Simulation summary

Within RPBE//rev-vdW-DF2, the surface reaction NH<sub>3</sub>_ads → NH<sub>2</sub>_ads + H_ads on Mo(110) with 7.1 × 10¹⁴ cm⁻² of preadsorbed F (lateral cell area: 1.12 nm²) (remark: the barrier may be too high, as the path starts above the reactants' lowest state; the layer rearranges into a higher form than its reference, and a lower one may exist) is found to have a barrier height from the adsorbed reactant to the transition state of 1.19 eV, an E<sub>TS</sub> − E(separately adsorbed products) of 1.33 eV and a ΔE<sub>TS</sub> relative to the clean surface (gas-phase reference for both) of 0.41 eV.
the reaction cyclo[C(CC)CCCHCHCH]* → cyclo[CCCCHCHCH]* + C2* on Ru(10-15) was studied in optB88-vdW//rev-vdW-DF2 (remark: the same calculation in rev-vdW-DF2 missed its lab check), where its barrier height from the adsorbed reactant to the transition state equals 1.38 eV.
Within rev-vdW-DF2, the surface reaction CH<sub>3</sub>CHNCH<sub>3</sub>_ads → CH<sub>3</sub>CNCH<sub>3</sub>_ads + H_ads on NiAl(110), Al/Ni termination (remark: this method missed its lab check) is found to have a barrier height from the adsorbed reactant to the transition state of 0.47 eV and an energy of the activated complex relative to the reactant in the gas phase of -0.50 eV.
splitting of CHC(O)O* into co-products CO<sub>2</sub>* and CH* on the (111) face of iridium was studied in RPBE//rev-vdW-DF2, where its barrier height from the adsorbed reactant to the transition state equals 0.65 eV.
breakdown of SiF<sub>2</sub>N(CH<sub>3</sub>)<sub>2</sub> already adsorbed on Co/Si-terminated CoSi(100) into N(CH<sub>3</sub>)<sub>2</sub>* and SiF<sub>2</sub>* was studied in r2SCAN+rVV10//rev-vdW-DF2 (remark: the same calculation in rev-vdW-DF2 missed its lab check; the slab's lower magnetic state isn't used), where its barrier height from the adsorbed reactant to the transition state equals 0.95 eV.
Within optB88-vdW//rev-vdW-DF2, the reaction chain-C6* → CCCCC* + C* on Si-terminated PtSi(011) (axes b < a < c) (chain-C6: a chain of bare carbon atoms) (remark: the same calculation in rev-vdW-DF2 missed its lab check) is found to have a barrier height from the adsorbed reactant to the transition state of 2.68 eV.
the H-elimination step cyclo[CCCH<sub>2</sub>CHCHCCHCH]* → cyclo[CCCH<sub>2</sub>CHCCCHCH]* + H* on an IrAl(110) slab with Al/Ir termination was studied in RPBE//rev-vdW-DF2, where its barrier height from the adsorbed reactant to the transition state equals 1.12 eV.
surface decomposition of CH<sub>3</sub>CC* to CH<sub>2</sub>CC* + H* on the Al termination of RuAl(100) was studied in RPBE//rev-vdW-DF2, where its barrier height from the adsorbed reactant to the transition state equals 1.77 eV.